Relaxed structures from a DFT study of randomly placed Pt atoms on Ru sites in Ru (P63/mmc); 12.0 per 100 lattice sites

They can include metastable forms, forms that only their symmetry keeps from distorting, and reference structures, such as a clean host or a free molecule. Many lattices were held, and may come from another functional. Learned potentials proposed many of the starting structures, and made any amorphous part.

A periodic cell (23 Pt and 169 Ru atoms), relaxed in PBEsol with the lattice free:
192
Lattice="5.3975 -9.3445 -8.5315 10.7922 -0.002 8.5319 -5.3941 -9.3425 8.5315" pbc="T T T"
Pt 6.729 -8.575 -5.371
Ru 5.375 -10.92 -5.338
Ru 4.025 -8.561 -5.333
Ru 2.712 -12.462 -3.209
Ru 5.392 -12.462 -3.218
Ru 6.743 -10.161 -3.22
Ru 4.042 -10.124 -3.203
Ru 9.418 -10.141 -3.24
Ru 2.707 -7.775 -3.2
Ru 5.353 -7.771 -3.21
Pt 8.098 -7.792 -3.218
Ru 4.047 -5.448 -3.197
Ru 2.699 -15.574 -1.078
Ru 1.372 -13.271 -1.089
Ru 4.054 -13.235 -1.084
Ru 6.726 -13.247 -1.112
Ru 2.704 -10.91 -1.103
Ru 5.397 -10.937 -1.112
Ru 8.079 -10.92 -1.1
Pt 10.768 -10.911 -1.056
Pt 6.734 -8.571 -1.056
Ru 1.369 -8.537 -1.072
Ru 4.017 -8.545 -1.095
Ru 2.703 -6.246 -1.072
Ru 5.381 -6.206 -1.071
Pt 1.348 -3.894 -1.067
Ru 4.067 -3.89 -1.075
Ru 9.436 -8.541 -1.034
Pt 12.144 -8.544 -1.015
Ru 8.104 -6.212 -1.008
Ru -0.008 -17.129 1.037
Ru 2.717 -17.121 1.028
Ru 4.048 -14.796 1.048
Ru 2.712 -12.48 1.049
Pt 4.051 -10.136 1.028
Ru 2.664 -7.762 1.047
Ru 5.401 -7.76 1.036
Ru 6.745 -5.451 1.013
Ru 4.031 -5.437 1.033
Ru 5.384 -3.105 1.031
Ru 1.349 -0.8 1.023
Ru 1.364 -14.806 1.064
Ru 6.722 -14.788 1.061
Pt 0.003 -12.469 1.093
Ru 5.388 -12.495 1.058
Pt 8.074 -12.454 1.07
Pt 10.821 -12.495 1.076
Ru 1.345 -10.099 1.101
Ru 6.753 -10.112 1.095
Ru 9.407 -10.07 1.073
Ru 12.175 -10.112 1.099
Ru 14.846 -10.123 1.073
Ru 0.001 -7.786 1.066
Ru 8.103 -7.783 1.099
Ru 10.775 -7.785 1.116
Ru 13.507 -7.773 1.097
Ru 1.342 -5.471 1.079
Ru 9.446 -5.443 1.086
Ru -0.022 -3.11 1.086
Ru 2.71 -3.108 1.074
Ru 4.076 -17.925 3.148
Ru 2.699 -15.548 3.134
Ru 4.033 -13.241 3.141
Ru -0.01 -15.558 3.194
Ru 5.399 -15.584 3.166
Ru 8.089 -15.551 3.164
Ru 9.434 -13.258 3.229
Ru 12.175 -13.272 3.236
Ru -1.348 -13.249 3.233
Ru 1.368 -13.241 3.224
Ru 6.736 -13.245 3.204
Ru -0.003 -10.893 3.225
Ru 2.677 -10.923 3.198
Ru 5.433 -10.924 3.172
Ru 8.072 -10.879 3.228
Pt 10.787 -10.882 3.228
Ru 13.515 -10.906 3.201
Ru -1.341 -8.563 3.204
Ru 1.325 -8.558 3.202
Pt 4.032 -8.559 3.196
Ru 6.771 -8.574 3.211
Ru 9.412 -8.53 3.219
Ru 12.169 -8.543 3.214
Ru 0.009 -6.235 3.199
Ru 2.659 -6.208 3.196
Pt 5.395 -6.218 3.199
Ru 8.131 -6.245 3.214
Ru 10.785 -6.231 3.208
Ru 13.493 -6.235 3.21
Ru -1.347 -3.889 3.203
Ru 1.352 -3.902 3.19
Ru 4.01 -3.87 3.183
Pt 6.762 -3.873 3.191
Ru 9.468 -3.887 3.199
Ru 2.704 -1.583 3.182
Ru 5.366 -1.549 3.155
Ru 5.393 -17.13 5.299
Pt 8.103 -17.124 5.304
Ru 1.327 -14.765 5.331
Pt 4.06 -14.798 5.33
Ru 6.748 -14.791 5.339
Pt 9.46 -14.792 5.346
Ru 12.176 -14.815 5.337
Ru -2.682 -12.459 5.309
Ru 0.017 -12.464 5.332
Ru 2.659 -12.465 5.34
Ru 10.793 -12.471 5.341
Ru 8.109 -12.439 5.337
Ru -1.335 -10.12 5.331
Ru 1.331 -10.131 5.334
Ru 9.412 -10.098 5.343
Ru 12.166 -10.119 5.34
Ru -2.696 -7.792 5.329
Ru -0.006 -7.785 5.322
Ru 8.097 -7.789 5.35
Ru 10.791 -7.791 5.341
Ru -1.355 -5.459 5.325
Ru 1.342 -5.457 5.321
Ru 12.138 -5.468 5.312
Ru 4.028 -5.431 5.322
Ru 9.453 -5.438 5.342
Ru 2.685 -3.119 5.315
Ru 5.368 -3.122 5.317
Ru 10.789 -3.103 5.31
Pt 6.75 -0.801 5.279
Pt 5.419 -12.467 5.352
Pt 4.043 -10.125 5.352
Ru 6.779 -10.123 5.351
Ru 2.673 -7.768 5.362
Ru 5.421 -7.78 5.369
Ru 6.77 -5.466 5.356
Ru 8.134 -3.121 5.357
Pt 10.794 -10.887 7.449
Ru 1.328 -8.579 7.432
Ru 2.676 -6.201 7.433
Ru 4.007 -3.89 7.404
Ru 6.789 -3.899 7.432
Ru 9.48 -17.917 7.485
Ru 5.394 -15.558 7.508
Ru 10.808 -15.585 7.493
Ru 8.105 -15.547 7.532
Ru 9.425 -13.263 7.491
Ru 1.341 -13.232 7.472
Ru 4.045 -13.243 7.527
Ru 6.763 -13.24 7.517
Ru -2.685 -10.884 7.452
Ru -0.005 -10.903 7.456
Ru 2.695 -10.891 7.497
Ru 5.422 -10.892 7.527
Ru 8.075 -10.892 7.488
Ru -4.047 -8.566 7.47
Ru -1.346 -8.575 7.454
Ru 4.056 -8.578 7.473
Ru 6.765 -8.589 7.475
Ru 9.434 -8.539 7.483
Ru 10.776 -6.252 7.468
Ru 0.008 -6.231 7.454
Pt 5.4 -6.22 7.484
Ru 8.122 -6.234 7.475
Ru 9.426 -3.886 7.475
Ru 8.138 -1.587 7.495
Ru 10.779 -1.549 7.469
Ru 6.749 -14.794 9.62
Ru 9.438 -14.809 9.623
Ru 5.417 -12.455 9.615
Ru 8.082 -12.46 9.614
Ru 2.711 -12.449 9.571
Ru -1.352 -10.129 9.581
Ru 1.334 -10.138 9.584
Ru 4.072 -10.14 9.598
Ru 6.757 -10.125 9.619
Ru 9.439 -10.1 9.636
Ru -0.016 -7.782 9.574
Pt 2.703 -7.785 9.583
Ru 5.42 -7.797 9.629
Ru 8.095 -7.788 9.611
Ru 4.049 -5.459 9.62
Ru 6.783 -5.469 9.631
Ru 9.45 -5.454 9.606
Ru 8.114 -3.125 9.61
Ru 6.745 -13.239 11.738
Ru 2.73 -10.903 11.693
Ru 5.407 -10.903 11.735
Ru 8.098 -10.895 11.742
Ru 1.325 -8.566 11.682
Ru 4.082 -8.591 11.729
Ru 6.754 -8.575 11.736
Ru 5.421 -6.237 11.715
Ru 8.096 -6.233 11.733
Ru 4.09 -10.145 13.867
Ru 6.736 -10.118 13.862
Ru 5.439 -7.809 13.862

A periodic cell (23 Pt and 169 Ru atoms), relaxed in PBEsol with the lattice free:
192
Lattice="-8.0905 9.3441 -4.2726 -2.6938 4.6663 12.7996 10.7852 9.3418 -0.0012" pbc="T T T"
Ru -6.744 8.555 -3.188
Ru -5.415 10.903 -3.195
Pt -2.69 10.9 -3.224
Ru -1.337 13.25 -3.239
Ru -4.05 13.261 -3.213
Ru 0.001 15.581 -3.242
Ru 2.689 15.562 -3.218
Ru 1.357 17.891 -3.214
Ru -4.035 5.447 -1.109
Ru -1.339 5.454 -1.054
Ru 1.356 5.451 -1.082
Ru -5.387 7.774 -1.134
Ru -2.707 7.784 -1.109
Ru 0.018 7.779 -1.096
Ru 2.694 7.779 -1.063
Ru -6.758 10.131 -1.129
Ru -4.048 10.11 -1.116
Ru -1.317 10.124 -1.106
Ru 1.343 10.127 -1.078
Ru 4.009 10.108 -1.072
Ru 6.761 10.097 -1.088
Ru 0.023 12.437 -1.109
Ru -5.397 12.479 -1.12
Ru -2.713 12.467 -1.111
Ru 2.693 12.457 -1.079
Ru 5.388 12.483 -1.066
Ru 8.078 12.461 -1.07
Pt -1.347 14.818 -1.098
Ru 1.358 14.787 -1.085
Ru 4.018 14.781 -1.108
Ru 0.011 17.143 -1.081
Ru 2.675 17.106 -1.114
Ru -1.336 3.901 1.034
Ru -2.705 6.22 1.024
Ru 0.016 6.215 1.033
Ru 5.386 6.249 1.027
Ru -4.04 8.55 1.046
Pt -6.753 8.552 1.01
Ru -8.096 10.917 1.039
Pt -5.408 10.925 1.015
Ru -6.734 13.25 1.03
Ru -4.052 13.28 1.019
Ru 2.661 15.538 1.036
Pt 5.399 15.542 1.047
Ru 1.322 17.88 1.033
Ru 0.013 1.559 1.092
Ru 1.346 3.901 1.063
Ru 2.712 6.231 1.056
Pt -1.337 8.544 1.052
Ru 4.021 8.547 1.059
Ru 6.743 8.532 1.068
Ru 1.371 8.577 1.059
Pt -2.696 10.899 1.053
Ru 0.047 10.898 1.067
Ru 2.664 10.906 1.064
Pt 5.368 10.893 1.063
Pt 8.104 10.901 1.066
Pt -1.332 13.247 1.081
Ru 1.368 13.226 1.054
Ru 4.01 13.227 1.057
Ru 6.752 13.261 1.065
Ru -2.727 15.603 1.087
Ru 0.026 15.596 1.089
Ru -1.352 17.887 1.06
Ru 0.004 3.106 3.201
Ru -4.067 5.447 3.231
Pt -1.356 5.449 3.174
Ru 1.389 5.448 3.16
Ru 4.028 5.465 3.188
Ru -5.371 7.755 3.229
Ru -2.736 7.789 3.172
Ru 0.047 7.796 3.168
Ru 2.698 7.779 3.196
Ru 5.374 7.804 3.192
Ru -4.008 10.101 3.233
Ru -1.343 10.14 3.227
Ru 1.354 10.113 3.202
Ru 4.035 10.101 3.229
Ru 6.73 10.109 3.229
Ru 9.45 10.101 3.197
Ru -8.112 12.47 3.197
Pt -5.374 12.491 3.225
Ru 0.011 12.459 3.225
Ru 2.698 12.457 3.204
Ru 5.381 12.468 3.226
Ru 8.077 12.455 3.193
Ru -4.025 14.805 3.203
Ru -1.344 14.808 3.23
Ru 1.341 14.771 3.203
Ru 4.046 14.759 3.218
Ru -2.698 17.135 3.191
Ru -0.026 17.137 3.206
Pt 2.669 17.093 3.223
Ru 1.322 19.469 3.237
Pt -6.75 10.122 3.254
Ru -2.678 12.467 3.256
Ru 2.733 6.216 5.339
Pt -1.331 8.572 5.337
Ru 1.373 8.577 5.325
Ru 4.043 8.553 5.335
Ru -2.681 10.928 5.343
Ru 0.013 10.917 5.335
Ru 2.698 10.879 5.302
Ru 5.367 10.886 5.337
Pt 8.092 10.901 5.34
Ru -9.441 13.234 5.309
Ru -1.344 13.235 5.337
Ru 1.331 13.228 5.303
Ru 4.059 13.236 5.31
Ru 6.742 13.252 5.34
Ru 5.391 15.533 5.339
Ru -5.368 15.56 5.326
Ru -2.69 15.584 5.331
Ru -0.001 15.579 5.327
Ru -4.022 17.902 5.327
Ru -1.365 17.903 5.339
Ru -0.006 20.23 5.337
Ru -1.357 3.88 5.352
Ru -2.72 6.193 5.367
Pt 0.03 6.197 5.353
Pt -4.071 8.564 5.359
Ru -8.107 10.905 5.369
Ru -5.388 10.922 5.392
Ru -6.746 13.23 5.353
Ru -4.023 13.245 5.365
Ru 2.691 15.546 5.368
Ru 1.343 17.91 5.365
Ru 4.027 17.895 5.392
Ru 2.71 7.777 7.437
Ru 1.342 10.114 7.432
Ru -6.726 14.782 7.433
Ru -4.031 14.789 7.44
Ru 1.316 14.794 7.44
Ru 4.064 14.786 7.44
Ru -1.35 5.426 7.487
Ru 1.358 5.459 7.513
Ru -5.42 7.754 7.481
Ru -2.685 7.766 7.49
Ru 0.014 7.778 7.499
Ru -6.744 10.13 7.471
Ru -1.349 10.133 7.501
Ru 4.044 10.098 7.474
Ru 6.738 10.114 7.499
Ru -4.038 10.155 7.472
Ru -8.087 12.437 7.455
Ru 5.41 12.449 7.461
Ru 8.094 12.443 7.503
Ru -5.386 12.461 7.475
Ru -2.681 12.462 7.461
Ru -0.015 12.458 7.462
Pt 2.698 12.45 7.46
Ru -1.339 14.79 7.454
Ru 6.727 14.781 7.47
Ru -5.376 17.133 7.454
Ru -2.694 17.125 7.461
Ru -0.001 17.12 7.462
Ru 2.686 17.127 7.453
Ru -1.348 19.471 7.458
Ru 1.341 19.459 7.466
Ru -0.007 21.77 7.461
Ru -2.7 6.209 9.565
Ru -0.002 6.219 9.579
Ru -1.341 8.55 9.6
Pt -4.035 8.565 9.598
Pt 1.352 8.564 9.607
Ru -8.086 10.893 9.588
Ru -5.402 10.911 9.594
Ru -2.686 10.928 9.598
Ru 0.001 10.922 9.599
Ru 2.704 10.904 9.627
Ru 5.387 10.903 9.592
Ru -6.747 13.209 9.582
Ru -4.021 13.218 9.602
Ru -1.34 13.222 9.597
Ru 1.324 13.218 9.627
Ru 4.066 13.213 9.627
Ru 6.743 13.226 9.596
Ru 5.402 15.546 9.598
Ru -2.661 15.568 9.586
Ru -0.031 15.57 9.595
Pt 2.693 15.561 9.597
Ru -1.343 17.902 9.587
Ru 1.346 17.913 9.593
Ru 4.029 17.922 9.597
Pt -1.347 5.441 11.723
Ru 4.052 10.118 11.722
Ru 5.402 12.449 11.73
Ru 2.695 12.46 11.733
Ru 6.733 14.778 11.701
Ru -2.694 7.788 11.762
Ru 0.005 7.796 11.771
Ru 1.35 10.121 11.753

A periodic cell (23 Pt and 169 Ru atoms), relaxed in PBEsol with the lattice free:
192
Lattice="1.3411 -2.3277 12.8044 -12.1358 -7.0044 0.0031 6.7429 -11.6733 -4.2783" pbc="T T T"
Ru -5.376 -17.117 -3.262
Ru 4.042 -10.109 -3.279
Ru -2.686 -17.114 -3.213
Ru -4.024 -14.777 -3.24
Ru -1.359 -14.811 -3.207
Ru 1.352 -14.809 -3.21
Pt 0.01 -12.473 -3.198
Ru 2.703 -12.456 -3.206
Ru 5.411 -12.458 -3.21
Ru -4.019 -17.909 -1.084
Ru -2.67 -15.569 -1.076
Ru -0.005 -15.565 -1.08
Pt -5.374 -15.541 -1.073
Ru 1.346 -13.27 -1.055
Ru 4.043 -13.26 -1.107
Ru -6.759 -13.233 -1.061
Ru -4.026 -13.228 -1.089
Ru -5.408 -10.887 -1.115
Ru -2.695 -10.919 -1.06
Pt 2.683 -10.893 -1.061
Pt 5.411 -10.889 -1.102
Ru -6.742 -8.557 -1.068
Ru -4.057 -8.543 -1.092
Ru 4.03 -8.527 -1.069
Ru -2.706 -6.221 -1.076
Ru 1.351 -3.886 -1.062
Ru -1.362 -13.241 -1.045
Ru -8.092 -10.888 -1.043
Ru -0.014 -10.883 -1.026
Ru 1.35 -8.55 -1.034
Ru -1.366 -8.548 -1.011
Ru -0.005 -6.206 -1.027
Ru 2.688 -6.237 -1.041
Ru 1.358 -14.814 1.037
Ru 2.692 -12.47 1.05
Ru -0.016 -12.441 1.026
Ru -2.703 -7.774 1.039
Ru -0.006 -7.764 1.045
Ru 2.711 -7.781 1.05
Ru -4.07 -5.439 1.038
Ru -1.345 -5.445 1.04
Ru 0.012 -3.11 1.045
Ru -5.371 -17.102 1.116
Ru -2.7 -17.118 1.059
Ru -6.755 -14.787 1.1
Ru -4.02 -14.802 1.094
Ru -1.358 -14.775 1.063
Pt -5.406 -12.465 1.071
Ru -2.675 -12.464 1.069
Ru -8.113 -12.448 1.073
Pt 5.387 -12.444 1.083
Ru -9.422 -10.109 1.068
Ru -6.775 -10.096 1.075
Pt -4.044 -10.099 1.065
Ru -1.336 -10.118 1.063
Ru 1.331 -10.12 1.077
Ru 4.052 -10.082 1.103
Ru -10.773 -7.782 1.062
Ru -8.09 -7.789 1.059
Ru -5.413 -7.764 1.067
Ru -6.742 -5.458 1.065
Ru 1.357 -5.441 1.063
Ru -2.699 -3.13 1.08
Ru 0.02 -1.576 3.134
Ru -4.05 -17.907 3.173
Ru -1.337 -17.899 3.16
Ru -5.396 -15.554 3.204
Ru -2.7 -15.557 3.169
Ru -0.015 -15.593 3.154
Ru 2.677 -15.594 3.175
Ru -6.759 -13.234 3.232
Ru -4.028 -13.228 3.225
Ru -1.364 -13.212 3.19
Pt 1.334 -13.217 3.168
Ru 4.038 -13.21 3.221
Ru 6.756 -13.202 3.24
Ru -8.101 -10.904 3.2
Ru -2.696 -10.898 3.225
Ru -0.037 -10.886 3.196
Ru 2.719 -10.896 3.19
Ru 5.397 -10.877 3.22
Ru -6.757 -8.556 3.204
Ru -4.068 -8.57 3.203
Ru -1.36 -8.584 3.182
Pt 1.346 -8.55 3.191
Ru 4.055 -8.554 3.205
Ru -9.436 -8.546 3.204
Ru -8.097 -6.229 3.198
Ru -5.422 -6.227 3.21
Pt -2.708 -6.214 3.168
Ru 0.008 -6.201 3.197
Ru 2.694 -6.207 3.196
Ru -4.066 -3.877 3.19
Ru -1.342 -3.882 3.165
Ru 1.357 -3.883 3.159
Ru -5.404 -10.873 3.252
Ru -4.055 -19.467 5.322
Ru -5.409 -17.113 5.324
Pt -2.701 -17.123 5.321
Ru 0.01 -17.148 5.326
Ru -6.746 -14.79 5.31
Ru -4.042 -14.764 5.333
Ru -1.362 -14.782 5.284
Pt 1.338 -14.797 5.341
Ru 4.041 -14.763 5.326
Ru -8.11 -12.441 5.304
Ru -5.382 -12.441 5.304
Ru -2.711 -12.442 5.309
Ru -0.026 -12.413 5.324
Ru 2.722 -12.435 5.317
Ru 5.398 -12.44 5.335
Ru -9.417 -10.11 5.334
Ru -6.762 -10.108 5.339
Ru -4.062 -10.125 5.344
Ru -1.344 -10.127 5.336
Ru 1.333 -10.106 5.328
Ru 4.063 -10.11 5.301
Ru -10.76 -7.764 5.334
Ru -8.088 -7.785 5.337
Ru -5.421 -7.789 5.333
Ru 0.008 -7.771 5.346
Ru -6.751 -5.453 5.326
Ru -1.343 -5.453 5.338
Ru 1.368 -5.446 5.336
Ru -2.737 -3.127 5.299
Pt 0.027 -3.126 5.308
Pt -2.706 -7.788 5.358
Ru 2.69 -7.76 5.358
Ru -4.072 -5.42 5.35
Ru -5.383 -15.583 7.436
Pt -6.744 -13.214 7.446
Pt -1.379 -13.233 7.444
Ru 1.36 -13.223 7.434
Ru -0.028 -10.863 7.421
Pt 2.708 -10.883 7.436
Ru 4.035 -8.555 7.44
Ru 1.319 -8.528 7.437
Ru 0.03 -6.248 7.435
Ru -4.068 -17.889 7.483
Ru -1.34 -17.903 7.48
Ru -2.713 -15.567 7.482
Ru -0.008 -15.585 7.469
Ru 2.686 -15.578 7.464
Ru -4.058 -13.215 7.468
Ru 4.033 -13.228 7.454
Ru 6.761 -13.208 7.459
Ru -8.114 -10.871 7.468
Ru -5.392 -10.874 7.477
Ru -2.715 -10.872 7.459
Ru 5.411 -10.877 7.455
Ru -9.433 -8.567 7.47
Ru -6.751 -8.561 7.466
Ru -4.065 -8.578 7.495
Ru -1.348 -8.558 7.507
Ru -5.409 -6.23 7.465
Ru -2.743 -6.23 7.471
Ru 2.678 -6.211 7.466
Pt -1.36 -3.882 7.466
Ru 1.385 -3.889 7.494
Ru -5.406 -17.132 9.578
Pt -6.75 -14.784 9.621
Ru -4.029 -14.782 9.603
Ru -1.387 -14.805 9.619
Ru -8.129 -12.432 9.633
Ru -5.383 -12.423 9.629
Ru -2.737 -12.436 9.631
Pt -0.021 -12.436 9.621
Ru 2.73 -12.437 9.597
Ru -9.426 -10.118 9.608
Ru -6.755 -10.105 9.609
Ru -4.055 -10.108 9.612
Ru -1.385 -10.099 9.607
Pt 1.344 -10.073 9.628
Ru 4.053 -10.133 9.629
Ru -8.077 -7.785 9.606
Ru -5.402 -7.787 9.607
Ru -2.727 -7.796 9.603
Ru 0.012 -7.771 9.604
Ru 2.672 -7.751 9.602
Ru -4.074 -5.474 9.608
Pt -1.347 -5.477 9.608
Ru 1.367 -5.447 9.606
Ru 0.023 -3.071 9.609
Ru -8.107 -10.88 11.741
Ru -9.434 -8.559 11.738
Ru -6.75 -8.56 11.739
Ru -4.054 -8.552 11.745
Ru -5.413 -6.226 11.741
Ru 1.37 -3.88 11.736
Ru -2.733 -6.251 11.759
Ru 0.016 -6.239 11.768
Pt -1.35 -3.875 11.754
